Calculated properties

Within r²SCAN+rVV10, (dimethylamino)dimethyl(octyl)silane adsorbed on bare (110) face of molybdenum (1.54 nm² cell) (remark: crowded by its periodic images) is found to have an adsorption-induced dipole moment per cell, positive if its positive end points away from the surface of 1.09 e Å, a ΔΦ_ads of -1.30 eV, a shift in the adsorption energy due to zero-point vibrations of -0.09 eV and an entropy of adsorption in the harmonic approximation at 250 °C and 1 bar of -249 J/(mol K). Si2H6 adsorbed on amorphous SiO2 dried to 1.4 free OH per nm², with strained Si atoms exposed (1.45 nm² cell) was studied in r²SCAN+rVV10 (remark: a lower, reacted state exists; one patch of a glass that a learned potential made; the slab has a lower form), where its adsorption-induced dipole moment per cell, positive if its positive end points away from the surface equals 0.07 e Å, its shift in the adsorption energy due to zero-point vibrations equals 0.04 eV and its entropy of adsorption in the harmonic approximation at 250 °C and 1 bar equals -141 J/(mol K). SiH3(NSi2H6) adsorbed on Si(100)-(2×1), with one H on each dimer atom (1.18 nm² cell) was studied in r²SCAN+rVV10, where its adsorption-induced dipole moment per cell, positive if its positive end points away from the surface equals 0.00 e Å, its shift in the adsorption energy due to zero-point vibrations equals 0.03 eV and its entropy of adsorption in the harmonic approximation at 250 °C and 1 bar equals -169 J/(mol K). (2,4-dimethylpentadienyl)(ethylcyclopentadienyl)ruthenium adsorbed on β-Si3N4(0001) slab carrying 6.0 OH and 6.0 NH surface groups per nm² (1.50 nm² cell) was studied in r²SCAN+rVV10 (remark: the slab has a lower form), where its adsorption-induced dipole moment per cell, positive if its positive end points away from the surface equals 0.77 e Å, its shift in the adsorption energy due to zero-point vibrations equals 0.04 eV and its entropy of adsorption in the harmonic approximation at 250 °C and 1 bar equals -193 J/(mol K). Within r²SCAN+rVV10, tris(acetylacetonato)ruthenium adsorbed on NH2/NH3-terminated AlN(0001), with NH2 on 3/4 and NH3 on 1/4 of the topmost Al atoms (1.00 nm² cell) (remark: crowded by its periodic images; the polar slab has an unscreened field) is found to have an adsorption-induced dipole moment per cell, positive if its positive end points away from the surface of 0.05 e Å, a shift in the adsorption energy due to zero-point vibrations of 0.03 eV and an entropy of adsorption in the harmonic approximation at 250 °C and 1 bar of -241 J/(mol K). Within r²SCAN+rVV10, H2 adsorbed on a full inhibitor layer of aniline (bound by aniline → C6H6N* + ½ H2; 4.5 per nm²) on TiN (100), bare (1.78 nm² cell) is found to have an adsorption-induced dipole moment per cell, positive if its positive end points away from the surface of 0.01 e Å, a ΔΦ_ads of -0.01 eV, a shift in the adsorption energy due to zero-point vibrations of 0.13 eV and an entropy of adsorption in the harmonic approximation at 250 °C and 1 bar of -107 J/(mol K). Within r²SCAN+rVV10, tricarbonyl(trimethylenemethane)ruthenium adsorbed on OH-terminated 4H-SiC(0001) (one OH per surface Si atom) (0.98 nm² cell) (remark: on the hexagonally stacked one of this polytype's two terraces) is found to have an adsorption-induced dipole moment per cell, positive if its positive end points away from the surface of 0.06 e Å, a shift in the adsorption energy due to zero-point vibrations of 0.02 eV and an entropy of adsorption in the harmonic approximation at 250 °C and 1 bar of -172 J/(mol K). Aniline adsorbed on GaN(0001), with OH on three in four of the top Ga atoms and H2O on the rest (1.05 nm² cell) was studied in r²SCAN+rVV10 (remark: the polar slab has an unscreened field; the slab has a lower form), where its adsorption-induced dipole moment per cell, positive if its positive end points away from the surface equals 0.20 e Å, its shift in the adsorption energy due to zero-point vibrations equals 0.05 eV and its entropy of adsorption in the harmonic approximation at 250 °C and 1 bar equals -178 J/(mol K).